Ga3B17N18 (Amm2), wavelength: 589 by HSE => HSE06 refractive index at 589 nm 1.69, birefringence at 589 nm from the HSE06 band structure 0.277
InV7O18 (P1) by r²SCAN+U => shear modulus G 10 GPa, Young's modulus 25 GPa
ordered Ge0.5Si0.5 (P63mc) by r²SCAN => ion-clamped dielectric constant (r²SCAN) 12.89
Sc2Mg2O(211) surface (Fd-3m) by r²SCAN+rVV10 => surface energy per unit area 1.29 J m-2
CaLa2Cu2ZnSb4 (I-42d) by r²SCAN => formation energy -0.84 eV per atom
LiGaGe2P4 (I-42m) by r²SCAN+rVV10 => V/N 19.8 Å³/atom
YAl2N3 (Cmc21) by r²SCAN => formation energy -1.64 eV per atom
PtSi2S6 (P-31m) by r²SCAN+rVV10 => net magnetic moment μ 0.00 μ_B/atom
CoPd2Be15(0001) surface (P3m1), NM calculation by r²SCAN => surface energy per unit area 2.28 J m-2
Cd2Nb2O7 (Fd-3m) by G0W0 from r²SCAN (with r²SCAN's spin-orbit coupling added) => calculated G0W0+SOC direct–fundamental gap difference 0.40 eV
LaCuTeSe (P21/c) by r²SCAN's bands fitted to HSE06's (with spin-orbit coupling) => E_g of the adopted band structure in HSE06 with spin-orbit interaction 0.81 eV
TaO(AsO4) (P212121) by TASK => TASK-calculated energy separation between the lowest direct gap and the fundamental gap 0.03 eV
Sr6YGa(BO3)6 (R-3) by r²SCAN with the gap of HSE06, with independent particles => thin-film extinction coefficient (k) at λ = 193 nm 0.00, n_film(193 nm) 1.96
YBiGaAlO6 (P21) by r²SCAN => V/N 10.9 Å³/atom
WO2 (P21/m) by HSE06 with spin-orbit coupling => SOC-included electronic gap at the HSE06 level 0.00 eV, E_inv (HSE06, negative for inverted bands) 0.61 eV, topological energy gap from the HSE06 hybrid functional 0.00 eV
ordered In0.25Ga0.75Sb (I-42m) by r²SCAN => V/N 30.3 Å³/atom
Sm2Au9Al3(110) surface (C2/c) by r²SCAN => surface energy per unit area 1.04 J m-2
CaYbSi (F-43m) by r²SCAN+rVV10 => bulk elastic modulus 42 GPa
K2CuZnSb2(11-24) surface (P-6m2) by r²SCAN+rVV10 => E_vac − E_F 3.90 eV
calcite LuBO3 (R-3c) by r²SCAN => average sound velocity v_m 3.50 km s⁻¹, longitudinal sound velocity along the fastest direction 6.91 km s⁻¹, minimum sound velocity over all directions 2.66 km s⁻¹, acoustic impedance Z (polycrystal) 41.8 MRayl, minimum lattice thermal conductivity at 300 K (Cahill model) 1.16 W m-1 K-1
LiMoOCl2F3 (C2/m) by HSE => calculated E_gap 2.52 eV
Ac3SbO3 (Pnma) by HSE => calculated E_gap 1.09 eV
primitive tetragonal YRh4B4 by GGA-PBEsol => logarithmically averaged phonon energy ħω_log 18.1 meV, defect-free London length λ_L 75 nm, ξ_clean 17 nm, superconducting gap variation over the Fermi surface 39 %, λ⟨ω²⟩ 821 meV²
CaTa3ON5 (Cmcm) by HSE06, of the electrons alone, at long wavelengths => linear birefringence 0.570, refr. index 2.822
Zn3Al2Si7Se4 (P-4m2) by DD-r²SCANH with spin-orbit coupling => calculated E_gap 1.05 eV
RbGeI3 (R3m) by DD-r²SCANH with spin-orbit coupling => DD-r2SCANH minimum direct gap minus fundamental gap 0.14 eV
ordered Ga0.5Al0.5N (Pmc21), temperature: 300, bands: hse06, carriers: holes, doping: 19 by AMSET (r²SCAN's bands fitted to HSE06's, with spin-orbit coupling) => AMSET thermopower at 300 K for 10¹⁹ cm⁻³ hole doping 421 μV/K, p-type PF_max (AMSET, 300 K) 33.5 μW/(cm K²), (S²σ)_max for hole doping along the highest-PF axis (AMSET, T = 300 K) 36.9 μW/(cm K²), ratio of the maximum p-type power factor along the best axis to the worst-axis power factor at the same carrier concentration (AMSET, 300 K) 1.2, p-type zT_max at 300 K for an assumed κ_lat 0.54
LiHfO(AsO4) (Pnma), (001) surface by r²SCAN => VBM depth below vacuum 6.22 eV
Ti2V2W2Zn (I4/mmm) by DFT-LDA => net magnetic moment μ 0.00 μ_B/atom
ZnCoCr4O8 (F-43m) by r²SCAN+U => formation energy -2.19 eV per atom
Sn5P12S5 (Pm) by r²SCAN+rVV10 => formation energy -0.21 eV per atom
LiAgTe6(10-1) surface (P1) by r²SCAN+rVV10 (remark: may be polar) => surface energy per unit area 0.35 J m-2